Computed values

Formula & Space group & System & Method & Volume [Å³/atom] \\
\hline
ZnAlPS & R3m & spin-paired calculation & DFT (r2SCAN) & 20.1 \\
Li6MgPd12 & R-3 & - & r2SCAN+rVV10 & 14.2 \\